Simulation summary

orthorhombic Sn3Si6C [Imm2, orthorhombic] was studied in r²SCAN+D3(BJ), where its density of states within about 0.2 eV of the Fermi level equals 0.119 states/eV per atom.
A (100) slab of orthorhombic Mn2LaSiN [Cmcm, orthorhombic] (7.6 Å thin film) was studied in HSE06 (remark: not the ground state), where its density of states within about 0.2 eV of the Fermi level equals 0.268 states/eV per atom, its spin polarisation near the Fermi level equals 13.81 % and its largest spin moment on one atom equals 3.142 μB.